First-principles data

Crystal  Symmetry  System  Theory  Remark  Result
Sr3CaO4  Cmmm  interstitial hydrogen (H(i))  r²SCAN with HSE06 band edges  -  transition level above valence band (+1/-1) 3.36 eV; transition level below conduction band (+1/-1) 1.45 eV
Lu2Sn2O7  Fd-3m  interstitial Sn  DD-RSH-CAM  further charges may be stable  transition level above valence band (+4/+2) 3.31 eV; transition level below conduction band (+4/+2) 2.32 eV; transition level above valence band (+2/+1) 4.71 eV; transition level below conduction band (+2/+1) 0.92 eV; transition level above valence band (+1/0) 5.11 eV; transition level below conduction band (+1/0) 0.52 eV
orthorhombic Cs2SO4  -  cadmium atom occupying a cesium lattice site (Cd(Cs)), 4c (0.33, 0.25, 0.91)  r²SCAN with HSE06 band edges  -  transition level above valence band (+1/-1) 3.36 eV; transition level below conduction band (+1/-1) 3.66 eV
Ca(OH)Cl  P6_3mc  fluorine atom occupying an oxygen lattice site (F(O))  DFT-HSE06  -  transition level above valence band (+1/-1) 4.15 eV; transition level below conduction band (+1/-1) 2.74 eV
CsTmZnTe3  Cmcm  N on Te's site, site 8f at 0 0.38 0.55  DD-RSH-CAM  4f levels left out  transition level above valence band (+1/-1) 0.51 eV; transition level below conduction band (+1/-1) 1.96 eV
4H-SiC  -  lithium atom occupying a silicon lattice site (Li(Si)), position 2a, x/a = 0, y/b = 0, z/c = 0  DFT-HSE06  -  transition level above valence band (-2/-3) 2.06 eV; transition level below conduction band (-2/-3) 1.08 eV
B-Ta2O5  C2/c  molybdenum atom occupying a tantalum lattice site (Mo(Ta))  r²SCAN with HSE06 band edges  -  transition level above valence band (+1/0) 3.04 eV; transition level below conduction band (+1/0) 1.65 eV; transition level above valence band (0/-1) 3.50 eV; transition level below conduction band (0/-1) 1.19 eV; transition level above valence band (-1/-2) 3.66 eV; transition level below conduction band (-1/-2) 1.03 eV
TiO2(B)  C2/m  Ti vacancy, site 4i at 0.19 0 0.78  r²SCAN with HSE06 band edges  -  transition level above valence band (+2/+1) 0.53 eV; transition level below conduction band (+2/+1) 3.85 eV; transition level above valence band (+1/0) 1.42 eV; transition level below conduction band (+1/0) 2.96 eV; transition level above valence band (0/-1) 2.03 eV; transition level below conduction band (0/-1) 2.34 eV